First-principles data

Calculations on an O atom (neighbours Zn at 1.93 Å (which has 5 O), Zn at 1.94 Å (4 O), In at 2.17 Å (5 O), In at 2.30 Å (4 O); 3.43 Å from the defect) at an O vacancy (charge +1; the missing O was bonded to 2 In and 1 Zn; nearest metals In at 2.0 Å, Zn at 2.1 Å, In at 2.3 Å, In at 3.1 Å and Zn at 3.8 Å) in amorphous indium-zinc oxide (1:1 In:Zn) with LAK on r²SCAN geometries (remark: a learned potential made the glass; it may ionize in a larger cell; this form is never the stable one in HSE06) yield a s contribution to the local spin moment in the PAW sphere of 0.006 electrons and a spin-up minus spin-down p occupancy of the atom's PAW sphere of 0.046 electrons.

With rev-vdW-DF2 on r²SCAN+rVV10 geometries, we obtain for the reaction Si-Si + H2O → Si-OH + H-Si of one molecule with one Si-Si bond in amorphous SiC:H dielectric whose H atomic fraction is 42% (represented by Si₄₀C₄₄H₆₀) (at one 2.49 Å bond picked for a low product, with the attacked Si bonded to 1 H, 2 C and 1 Si, and the leaving Si to 3 C and 1 Si at angles of 98°, 107° and 135° to the bond) (remark: the same calculation in r2SCAN+rVV10 missed its lab check on reaction energies; the glass is a bond-switching model) a product-state energy with the free molecule plus empty glass as the zero of energy (negative = more stable) of -1.27 eV.

With HSE06, we obtain for V(N) in hexagonal boron nitride (at the measured lattice, charge 0, spin 1/2, about Cs symmetry, nucleus: B with 2 N at 1.46 to 1.48 Å, 2.42 Å from the atom with the most spin, mean of 2 alike) (remark: in a test radical the isotropic part was over 25% off the all-electron value) an isotropic hyperfine parameter a for ¹¹B of 47.3 MHz and a ¹¹B anisotropic hyperfine constant b (A∥ = a + 2b) of 11.6 MHz.

With scalar-relativistic CCSD(T), we obtain for the Mo + Pt system (two neutral atoms in free space) (lowest electronic state found, head-on collision, vs. center-of-mass energy) (remark: not checked against measurements; lacks spin-orbit coupling, which matters here) a classical turning point at 1 eV of 1.807 Å, a classical turning point at 3 eV of 1.740 Å, a classical turning point at 10 eV of 1.600 Å, a classical turning point at 30 eV of 1.417 Å and a classical turning point at 100 eV of 1.181 Å.

With DLPNO-CCSD(T)/CBS//B3LYP-D4 plus ωB97M-V/SMD solvation, we obtain for the solution reaction H₂O₂ + Si(OH)₃(N(SiH₃)₂) → Si(OH)₃(OOH) + SiH₃(NHSiH₃) (solvent: water) (pure water as a continuum only, non-dissociated solutes at 1 mol/L) (remark: checked against only a few measurements) a change in Gibbs energy on reaction at 25 °C of -16.7 kJ/mol.

With RPBE on r²SCAN+rVV10 geometries, we obtain for a single Al atom on unsupported monolayer hexagonal BN with one B vacancy at 4% equibiaxial tensile strain (remark: the same calculation in r2SCAN+rVV10 missed its lab check) an E_sheet + E_free atom − E_sheet+atom at the most stable site of 10.77 eV and a lowest-energy-site energy with respect to an adatom on the pristine monolayer of -10.78 eV.

With r²SCAN+rVV10//rev-vdW-DF2, we obtain for bond scission in adsorbed N₂H₄ to give 2 NH₂* on Cu(111) (remark: the same calculation in rev-vdW-DF2 missed its lab check) a transition-state energy relative to the adsorbed reactant of 0.75 eV and an E_a,app (from the gas-phase reactant) of -0.24 eV.

Calculations on Fe(Si) in alpha-quartz silica (total magnetization (μB): 4 for q = 0, 5 for q = -1, metastable minimum for q = -1) with HSE06 yield an offset ΔQ of the potential energy curve minima for charge states 0 and -1 of 2.87 amu^½ Å and a ΔR_max between charge states 0 and -1 of 0.29 Å.